Simulation summary

Task: estimate the HISS result for an O vacancy near the interface of monoclinic ZrO2(001) on amorphous SiO2 (at a depth of 1.9 Å in amorphous SiO2 from interface 2, 2-fold coordinated by Si) (remark: one site in one model; a metastable level in HSE06; the same calculation in HSE06 missed its lab check).
Answer: Fermi level above the monoclinic ZrO2 VBM at which charge states +1 and 0 have equal formation energy 1.70 eV